Simulation summary

Calculations on HT-TiPtGe (Pnma, orthorhombic) with r²SCAN yield an elastic stiffness C44 of 72.9 GPa, an elastic stiffness C55 of 88.8 GPa and an elastic stiffness C66 of 93.9 GPa.
With r²SCAN, we obtain for CmSi₂ (I4₁/amd, tetragonal) a 450 nm reflectance of 49 %, a 550 nm reflectance of 54 %, a 633 nm reflectance of 59 % and a 650 nm reflectance of 60 %.
Calculations on La₁₃Sc₃ (Amm2, orthorhombic) with r²SCAN yield a mean Bader atomic volume of lanthanum of 37.3 Å³ and a mean Bader atomic volume of scandium of 28.9 Å³.
With r²SCAN, we obtain for Mg₂AuGa₂ (C2/m, monoclinic) a gold 5d density of states at the Fermi energy per eV per gold atom of 0.068, a gallium 4s density of states at the Fermi energy per eV per gallium atom of 0.051 and a gallium 4p density of states at the Fermi energy per eV per gallium atom of 0.47.
Calculations on Sr2IrNbO6 (Fm-3m) with r²SCAN yield an electron DOS mass m_de of 3.6 m_0, a N_C (300 K) of 1.7e+20 cm^-3, an energy separation between the two lowest conduction bands of 0.00 eV, an effective mass (holes) of 1.7 m_0, a density of states effective mass of holes of 10 m_0 and an effective density of states in the valence band at 300 K of 8.4e+20 cm^-3.
Calculations on Li₆ZnI₈ (Fm-3m, cubic) with HSE06 yield a theoretical minimum direct band gap of 3.14 eV, a theoretical band gap including spin-orbit coupling of 2.77 eV and a theoretical minimum direct band gap with spin-orbit coupling of 2.77 eV.
Calculations on BaCu₃Ga₂ (C2/m, monoclinic) with r²SCAN yield a bare Drude plasma energy of 4.00 eV, a smallest principal Drude plasma energy ħω_p of 2.37 eV, a lowest plasmon energy ħω_pl of 11.02 eV, a plasmonic quality factor −ε_1/ε_2 at 633 nm of 0.39, an α_s (opaque sample) of 36 % and a luminous transmittance T_lum for a 10 nm thin film of 34 %.
Calculations on VMnB₂ (Pnma, orthorhombic) with r²SCAN yield a nearest-neighbour B–B distance of 1.74 Å, a shortest Mn–B bond length of 2.03 Å and a shortest V–B bond length of 2.28 Å.
With r²SCAN+rVV10 shifted to the HSE06 gap, we obtain for Cs₂Li₂BaBr₆ (C2/m, monoclinic) a refractive index along the b axis at 589 nm of 1.67, a RI at 589 nm (vibration direction 30° from a) of 1.67 and a principal refractive index at 589 nm (axis inclined 56° to c) of 1.69.
Calculations on La₃YbO₄Se₃ (Amm2, orthorhombic) with HSE06 yield a theoretical E_g of 1.76 eV.
With r²SCAN, we obtain for LaPt₃Si₂ (C2/m, monoclinic) a theoretical E_g of 0.00 eV.
With r²SCAN+rVV10, we obtain for FrLi₂Bi (Pmmn, orthorhombic) an electron DOS mass m_de of 0.13 m_0, a N_C (300 K) of 1.2e+18 cm^-3, an energy separation between the two lowest conduction bands of 0.91 eV, an effective mass (holes) of 0.40 m_0, a density of states effective mass of holes of 1.3 m_0 and an effective density of states in the valence band at 300 K of 3.6e+19 cm^-3.
Calculations on YMgPtZn (F-43m) with r²SCAN yield a compression modulus of 92 GPa.
Calculations on Y₅SiTe₄ (I4/m, tetragonal) with r²SCAN+rVV10 yield a mean Bader atomic volume of yttrium of 17.0 Å³, a mean Bader atomic volume of silicon of 36.6 Å³ and a mean Bader atomic volume of tellurium of 40.2 Å³.
Calculations on NaNi(CO₃)(SO₄) (P2₁, monoclinic) with r²SCAN+U yield an effective mass of electrons of 29.00 m_0.
Calculations on Tl₄Y₃NpTe₈ (R-3m, rhombohedral) with r²SCAN+rVV10 yield a maximum sphere-projected spin moment of 3.82 μ_B.